{"compound": "triclinic BaGeB2S6", "space_group": "P1", "method": "DFT-r2SCAN", "computed least direct gap [eV]": 3.07}
{"compound": "wolframite-type GaTaO4", "space_group": "P2/c", "method": "DFT-r2SCAN", "strongest Raman line [cm-1]": 841, "strongest Raman line percent of area": 18, "strongest Raman line efficiency [×10⁻⁹ per cm per sr]": 120, "total Raman efficiency [×10⁻⁹ per cm per sr]": 670, "mean electronic permittivity": 4.63}
{"compound": "orthorhombic Bi2ZrO5", "space_group": "Pnma", "method": "DFT-r2SCAN", "strongest infrared line [cm-1]": 292, "strongest infrared line's intensity [km/mol]": 1628, "total infrared intensity [km/mol]": 10915, "highest polar longitudinal frequency [cm-1]": 636}
{"compound": "cubic KTl2MoF6", "space_group": "Fm-3m", "method": "r2SCAN+U and HSE06", "remark": "has imaginary modes", "electronic permittivity": 2.65, "refractive index": 1.63, "birefringence": 0.000, "reflectance below the gap": 0.057, "electronic polarisability [Å³ per formula unit]": 15.7, "highest polar longitudinal frequency [cm-1]": 535}